Computed values

Task: estimate the PBEsol result for Si: the Si(001) surface with 1 B, 1 P and 3 H added, and 1 Si removed, structure 93ce38.
Answer: energy from the start -1.54 eV